Compound, Space group, Case, Theory, Result
Nb4WSi3, I4/mcm, (211) surface, DFT (r2SCAN), surface energy 2.5 J m⁻²
Mn2Co7Ge3, I4/mmm, (101) surface, DFT (r2SCAN), surface energy 2.1 J m⁻²
Y3BiTe2, Immm, -, r²SCAN+rVV10, shear modulus of elasticity 32 GPa; elastic modulus 83 GPa
GeO, R3, -, DFT (r2SCAN), shear modulus of elasticity 27 GPa; elastic modulus 67 GPa
TiNiB, Cmcm, -, "r²SCAN, quasi-harmonic to first order", "mean linear thermal expansion coefficient at 300 K from r2SCAN 8.1 ppm/°C; mean α_L (r²SCAN, 300–1000 K) 9.5 ppm/°C; r2SCAN-calculated mean Grüneisen constant at 300 K 1.66; thermal pressure coefficient αK_T at 300 K calculated with r²SCAN 5.19 MPa/K"
PaUTi, C2/m, -, DFT (r2SCAN), B_0 100 GPa
Hf8C2O, C2/m, -, DFT (r2SCAN), B_0 154 GPa
SrY2H4O2, I4/mmm, -, G0W0@r²SCAN, electron energy at the onset of rapid impact ionization from G0W0 8.1 eV; calculated G₀W₀ QP energy gap taken as input to the ionization rates 2.60 eV; G0W0 onset of fast hole-initiated impact ionisation 16.9 eV; G_0W_0 lifetime τ_e at E − E_CBM = 15 eV 0.81 fs